Simulation summary

When cubic KTaF$_6$ (#225) is calculated with hybrid DFT (HSE06), the calculated E$_g$ is 8.79 eV.